Calculations on NiO on Ni(111) with r2SCAN+rVV10//rev-vdW-DF2 (remark: the same calculation in rev-vdW-DF2 missed its lab check) yield an adsorption energy (negative values indicate binding) of -4.59 eV and a formation energy E_f with respect to solid nickel and gaseous H2O and H2 of 1.15 eV.
With r2SCAN+rVV10, we obtain for vacancy-compensated Pb-doped Pca2₁ HfO2, Pb on 9.38% of cation sites and vacancies on 4.69% of O sites (stress-free, one Hf29Pb3O61 SQS, monodomain, 1 = long axis, 3 = polarization direction with fluorite as the nonpolar reference) (remark: not checked against measurements) a second-order elastic constant C11 of 313 GPa, a second-order elastic constant C22 of 307 GPa, a second-order elastic constant C33 of 327 GPa, a second-order elastic constant C23 of 97 GPa, a second-order elastic constant C13 of 83 GPa and a second-order elastic constant C12 of 103 GPa.
With rev-vdW-DF2//r2SCAN+rVV10, we obtain for the reaction [C2H3O2]* + HfCl4 → Cl* + [C2H3O2]HfCl3 at a full inhibitor layer of acetic acid (bound by AcOH + NH2* → C2H3O2* + NH3; 4.3 per nm²) on non-crystalline Si3N4 with 4.3 surface NH2 and 4.3 surface NH per square nanometer (in-plane cell area 1.16 nm²) (remark: not checked against measurements; its edge-sharing tetrahedra may be unusually reactive; one patch of a glass that a learned potential made; the slab has a lower form) a ΔE‡ relative to the separated reactants of 1.18 eV, an activation barrier relative to the adsorbed state of 2.69 eV, a reaction energy from the separated reactants to the adsorbed products of -0.30 eV and a reaction energy from the separated reactants to the separated products of 0.18 eV.
Calculations on Co(CO)3(NO) adsorbed on the clean, buckled-dimer Si(100)-p(2×2) surface (adsorbed without dissociation, 0.85/nm²) with ωB97M-V//r2SCAN+rVV10 (remark: the same calculation in r2SCAN+rVV10 missed its lab check) yield an E_ads (negative for stable adsorption) of -2.72 eV.
With RPBE, we obtain for Mo/Ta(110), single adatom at a close-packed step a relative energy of the lower-edge step site (terrace = 0) of -1.054 eV.
Calculations on a P4mm BaTiO3(001) ferroelectric capacitor with SrO-terminated SrRuO3(001) top and bottom electrodes in short circuit (21 cation planes thick, ending in TiO2, cubic perovskite SrRuO3 strained to fit the film, abrupt single-domain model, planes counted from the interface that the polarization points away from) with r2SCAN+rVV10 (remark: not checked against measurements) yield a PDOS of cation plane 19 at the Fermi level of 0.0043 per eV per cation, a PDOS of cation plane 20 at the Fermi level of 0.0012 per eV per cation and a PDOS of cation plane 21 at the Fermi level of 0.068 per eV per cation.
With PBEsol + Boltzmann transport with electron-phonon scattering, we obtain for C11b PdTi2 (remark: the same calculation in r2SCAN missed its lab check on Hall coefficients for a constant mean free path) an ordinary Hall coefficient for B ∥ a and ω_cτ ≪ 1 at 295 K (R_H < 0 for electrons) of 1.07 ×10⁻¹⁰ m³/C, an ordinary weak-field Hall coefficient at 295 K with the field along the c axis (negative for electron-like carriers) of -1.22 ×10⁻¹⁰ m³/C, a direction-averaged ordinary low-field Hall coefficient R_H at 295 K (negative for electrons) of 0.307 ×10⁻¹⁰ m³/C and a phonon-limited Hall mobility at 295 K from direction-averaged transport coefficients of 2.1 cm² V⁻¹ s⁻¹.
Calculations on ruthenium replacing hafnium (Ru(Hf)) in monoclinic HfO2 (total spin moment of 2 μB in the +2 charge state and 3 μB in the +1 charge state) with DD-r2SCAN + one-dimensional multiphonon theory with HSE06 coupling (remark: a lower electronic state was found; the host also self-traps holes; from an extrapolated curve; such values missed their lab check badly, and real capture can be far faster) yield a direct nonradiative multiphonon hole capture cross section at room temperature, initial charge state +1 of 3e-19 cm².
Calculations on the reaction Si-Si + H2O → Si-OH + H-Si of one molecule with one Si-Si bond in amorphous SiOₓ with x = 1.75 (modelled as Si40O70) (at the bond with the lowest transition state found) with PBE0-D3(BJ) on r2SCAN+rVV10 geometries (remark: barely checked against measurements; the glass is a bond-switching model; probably about 0.2 eV too low, to judge by coupled cluster on molecules) yield a ΔE‡ relative to the molecule's lowest minimum beside the bond of 2.16 eV.
With CCSD(T)//ωB97X-D3(BJ), we obtain for I⁻ production by DEA to gas-phase LaI2(OH) with LaI(OH) as the neutral fragment (remark: not checked against measurements) a minimum energy thermochemically required for the reaction at 0 K of 0.95 eV.
With a mean-field microkinetic model on RPBE//rev-vdW-DF2 (worse than guessing on published processes), we obtain for Rh deposition on a Rh(211) substrate by thermal ALD with sequential CpRh(η2-C2H4)2 and N2H4 exposures (doses: 10 Pa for 2 s then 100 Pa for 10 s, with 5 s purges) (remark: this model missed its lab check; every site acts as a step edge in the model; the precursor already loosens a ligand as it lands; the model has no sink for the precursor's carbon, so any that stays limits growth; self-limited growth) a net GPC (Rh, 300 °C) of 0.35 atoms/nm² and a net GPC (Rh, 400 °C) of 0.42 atoms/nm².
With rev-vdW-DF2//r2SCAN+rVV10, we obtain for bis(ethylcyclopentadienyl)ruthenium adsorbed on hydroxylated m-ZrO2(-111) surface (4.5 bridging OH/nm²) (in-plane cell area 1.33 nm²) (remark: not checked against measurements) a ΔE_ads for the molecularly adsorbed state (negative = stable) of -0.88 eV.
With scalar-relativistic r2SCAN, we obtain for an isolated neutral Ar–W atom pair (lowest electronic state identified) an energy of the second-lowest electron configuration found relative to the lowest at r = 0.9 Å of 0.99 eV, an energy of the second-lowest electron configuration found relative to the lowest at r = 1 Å of 0.60 eV, an energy of the second-lowest electron configuration found relative to the lowest at r = 1.1 Å of 0.61 eV, an energy of the second-lowest electron configuration found relative to the lowest at r = 1.2 Å of 0.02 eV, an energy of the second-lowest electron configuration found relative to the lowest at r = 1.3 Å of 0.14 eV and an energy of the second-lowest electron configuration found relative to the lowest at r = 1.4 Å of 0.61 eV.
With r²SCAN, we obtain for tetragonal HfO2:La,Nb (P42/nmc, 6.25% La and 6.25% Nb relative to all cations) (zero pressure, one Hf28La2Nb2O64 SQS) (remark: the same calculation in r2SCAN+rVV10 missed its lab check; the tetragonal cell is distorted, and is tetragonal only on average) an average clamped static dielectric constant of 42.4, a lowest eigenvalue of the clamped static dielectric tensor of 21.0, an intermediate principal value of the clamped static dielectric tensor of 45.4 and a largest principal static dielectric constant at fixed strain of 61.0.
Calculations on an O atom (bonded to 4 In; 3.99 Å from the defect) at interstitial H (charge -1; as H on metal; nearest metals Zn at 1.8 Å, In at 2.0 Å, In at 2.1 Å, Zn at 3.2 Å and In at 3.3 Å) in amorphous multicomponent oxide with In, Ga and Zn cations in a mole ratio of 10:1:1 with r²SCAN (remark: such values missed their lab check; a learned potential made the glass; usually not the lowest form at this charge) yield a ¹⁷O quadrupole coupling C_Q (eQV_zz/h) of -0.89 MHz and an electric field gradient asymmetry parameter of 0.55.
Calculations on gaseous Ge(hmds)⁻ (triplet, anion of: (bis(trimethylsilyl)amido)germanium) with ωB97X-D3(BJ) yield a Hirshfeld charge q(Ge) of -0.36 e, a Hirshfeld charge on the bis(trimethylsilyl)amido ligand of -0.64 e, a Hirshfeld atomic spin population of germanium of 1.61 and a Hirshfeld spin population on the bis(trimethylsilyl)amido ligand of 0.39.
Calculations on H⁻ production by DEA to gas-phase TiHCl3 with TiCl3 as the neutral fragment with B2GP-PLYP-D3(BJ)//ωB97X-D3(BJ) (remark: not checked against measurements) yield a minimum energy thermochemically required for the reaction at 0 K of 1.65 eV.
Calculations on the gas-phase reaction Mo2O4Cl4 → 2 MoO2Cl2 with r2SCAN-D4//PBE0-D3(BJ) (remark: not checked against measurements) yield a ΔH_d at 298 K (dissociation) of 25.0 kJ/mol.
Calculations on the reaction Pt(CH3)2(cod)* → Pt(CH3)(cod)* + CH3* on Si-terminated PtSi(011) (axes b < a < c) (cod: 1,5-cyclooctadiene) with harmonic transition-state theory on optB88-vdW//rev-vdW-DF2 (remark: the same calculation in rev-vdW-DF2 missed its lab check on barriers; it probably has a faster way to split; DFT didn't follow the whole path) yield a log₁₀ of the forward rate constant k_f (s⁻¹) at 200 °C of 8.0, a log₁₀ of the forward rate constant k_f (s⁻¹) at 300 °C of 8.8, a log₁₀ of the forward rate constant k_f (s⁻¹) at 400 °C of 9.4, a log10 of the reverse rate coefficient in s⁻¹ per surface site at 300 °C, for unit coverages of the reacting species of -3.4 and a reactive sticking coefficient at 300 °C (log10) of 0.0.
With r2SCAN+rVV10, we obtain for the etch step *Ga + *OH + HF(g) + H2O(g) → *Ga-F + H2O(g) + H2O(g) (HF turning OH into H2O, with H2O as the proton's relay) on GaAs(110), with one OH on each top Ga and one H on each top As (1.35 nm² slab cell) (remark: the surface is metastable, as it has a lower form) a Bader charge of the reacting Ga atom at the transition state of 1.26 e and a Bader charge of the reacting F atom at the transition state of -0.79 e.
Calculations on a Ga atom (bonded to 4 O; 3.99 Å from the defect) at an O vacancy (charge 0; the missing O was bonded to 1 In and 2 Zn; nearest metals In at 1.8 Å, Zn at 1.8 Å, Zn at 2.2 Å, Zn at 2.8 Å and In at 3.4 Å) in amorphous In-Ga-Zn oxide (In:Ga:Zn = 1:1:2) with HSE06 on r2SCAN geometries (remark: such values missed their lab check; a learned potential made the glass; the sign means little, as η is near 1) yield a C_Q(⁷¹Ga) of -14.3 MHz.
Calculations on gaseous SiClI (name: chloroiodosilylene) with ωB97M-V//ωB97X-D3(BJ) yield a lowest-energy spin multiplicity of 1.
With ωB97M-V//PBE0-D3(BJ), we obtain for the gas-phase reaction Sb(OMe)3 → SbH(OMe)2 + HCHO (remark: not checked against measurements) a ΔH‡_298K for a single step of 197.0 kJ/mol, a ΔG^‡ for one step at 298 K, 1 bar of 200 kJ/mol, a ΔG^‡ for one step at 500 K, 1 bar of 201 kJ/mol and a ΔG^‡ for one step at 700 K, 1 bar of 203 kJ/mol.
Calculations on tetrakis(ethylmethylamido)hafnium adsorbed on a full inhibitor layer of butanethiol (bound by BuSH → C4H9* + S* + ½ H2; 2.7 per nm²), less one molecule per cell, on clean tungsten (110) surface (in-plane cell area 1.48 nm²) with transition-state theory on r2SCAN+rVV10 (remark: not checked against measurements; with estimated vibrations) yield an E_a(molecular desorption, 250 °C) in the Arrhenius rate law of 1.15 eV, a lg(A/s⁻¹) for desorption of the undissociated molecule, T = 250 °C of 20.4, a log10 of the molecular desorption rate constant in s⁻¹ at 150 °C of 6.7, a log10 of the molecular desorption rate constant in s⁻¹ at 250 °C of 9.3 and a log10 of the molecular desorption rate constant in s⁻¹ at 350 °C of 11.1.
With transition-state theory on rev-vdW-DF2//r2SCAN+rVV10, we obtain for the reaction Mo(cht)(CO)3 → Mo(cht)(CO)2* + CO (Mo(cht)(CO)3 = tricarbonyl(cycloheptatriene)molybdenum) at a full inhibitor layer of bis(dimethylamino)dimethylsilane (bound by SiMe2(NMe2)2 + H* → SiC4H12N* + C2H7N; 1.8 per nm²), less one molecule per cell, on a-Al2O3 (7.2 OH/nm²) (1.11 nm² slab cell, gas phase at 10 Pa) (remark: not checked against measurements; one patch of a glass that a learned potential made; the slab has a lower form; with estimated vibrations) an Arrhenius activation energy at 250 °C, relative to the adsorbed state of 1.47 eV, a log10[k(250 °C)/s⁻¹] for the adsorbed precursor state reacting of -1.0, a log10(k_−1/s⁻¹) for the reverse step at 250 °C of 8.1 and a log10 of the reaction probability per surface collision at 250 °C of -12.3.
With PBE0-D3(BJ)//ωB97X-D3(BJ), we obtain for the gas-phase dissociative ionization e⁻ + HfCl3(OEt) → HfCl3 + OEt⁺ (rearranged) + 2 e⁻ (remark: not checked against measurements) a minimum energy thermochemically required for the reaction at 0 K of 11.58 eV.
With ωB97M-V//r2SCAN+rVV10, we obtain for AlMe2Cl adsorbed on bare rutile SnO2(110) (adsorbed without dissociation, 0.78/nm²) (remark: not checked against measurements; depends on the slab's thickness; at best metastable, as a reacted form is lower in r2SCAN+rVV10) an adsorption energy relative to ½ [AlMe2Cl]2 of -2.36 eV.
With PBEsol on rescaled r2SCAN geometries, we obtain for a free-standing 1.54 nm diameter [2-1-10] nanowire of WC (P-6m2) (52 atoms per repeat, as W26C26) (remark: functionals differ widely on its moments; its moments gain little, and may vanish with more k-points) a DOS at E_F of 0.360 states/(eV atom).
With r2SCAN+rVV10//rev-vdW-DF2, we obtain for the reaction Ni(dmap)* + H* → Ni* + Hdmap* on Ni-terminated δ-Ni2Si(100) (axes b < a < c) (Hdmap: 1-dimethylamino-2-propanol, dmap: 1-dimethylamino-2-propoxide) (remark: this method puts whole depositions too far uphill) a ΔE_r (each adsorbed species calculated separately) of 0.29 eV.
With rev-vdW-DF2, we obtain for solid Al(C8H20N3)Cl2 (C8H20N3 has SMILES CN(C)CC[N-]CCN(C)C) (molecular crystal, P21/c, Z = 4 per primitive cell, hypothetical packing taken from the Ga analogue, ordered model of a disordered structure) a mean Al-Cl bond length of 2.207 Å, a mean Al-N bond length of 2.042 Å, a closest intermolecular H···H contact of 2.05 Å, a shortest intermolecular d(C···H) of 2.66 Å and a shortest intermolecular d(Cl···H) of 2.76 Å.
Calculations on AlHfPt (#189) (r2SCAN-optimized geometry) with PBEsol + Boltzmann transport with a constant relaxation time (remark: the same calculation in r2SCAN missed its lab check on Hall coefficients for a constant mean free path; so anisotropic that a polycrystal's value can lie far from the mean) yield an ordinary Hall coefficient for B ∥ a and ω_cτ ≪ 1 at 295 K (R_H < 0 for electrons) of 5.85 ×10⁻¹⁰ m³/C, an ordinary weak-field Hall coefficient at 295 K with the field along the c axis (negative for electron-like carriers) of 11.3 ×10⁻¹⁰ m³/C and a direction-averaged ordinary low-field Hall coefficient R_H at 295 K (negative for electrons) of 7.68 ×10⁻¹⁰ m³/C.
Calculations on a copper interstitial defect (Cu(i)) in diamond (C) (charge state +1) with HSE (remark: from a small supercell, whose images affect the defect strongly) yield an interatomic separation r(Cu-C) for the 4 C atoms closest to Cu of 1.72 Å, a k_stretch(Cu–C) for the 4 nearest C atoms of 28.1 eV/Å², a Cu–C distance (5th to 10th nearest C atoms) of 1.90 Å and a k_stretch(Cu–C) for the 5th–10th nearest C of 12.0 eV/Å².